{"formula": "rock-salt SrS", "sg": "Fm-3m", "case": "-0.5% uniaxial strain along [001]", "xc": "DFT (PBE)", "hole mass (harmonic mean over directions) [m_e]": 0.519, "energy relative to the unstrained cell [meV/atom]": 0.222, "uniaxial stress, positive in tension [GPa]": -0.531}
{"formula": "CsAu", "sg": "No. 221", "case": "-3.6% uniaxial strain parallel to [001]", "xc": "DFT (PBE)", "hole mass (harmonic mean over directions) [m_e]": 0.142}
{"formula": "PbCdSe2", "sg": "No. 166", "xc": "DFT (PBEsol)", "remark": "doubtful: the gap is so narrow that the bands may be inverted", "hole mass (harmonic mean over directions) [m_e]": 0.404}
{"formula": "NaNCO", "sg": "R3m", "xc": "DFT (PBE)", "hole mass (harmonic mean over directions) [m_e]": 2.399}